Calculated properties

bare Mo(110), full inhibitor layer of bis(dimethylamino)dimethylsilane (bound by SiMe2(NMe2)2 → SiC6H17N2* + ½ H2), 1.54 nm² cell, 2.0 molecules per nm² / r2SCAN+rVV10 (remark: the full layer is bonded otherwise than a lone molecule) / mean C–Mo bond distance between adsorbate and surface: 2.39 Å / mean N–Mo bond distance between adsorbate and surface: 2.50 Å / mean Bader charge of the largest adsorbed fragment of a molecule: -0.74 e / change in the surface-normal dipole moment per cell compared with the uninhibited surface, positive if its positive end is on the vacuum side: 1.99 e Å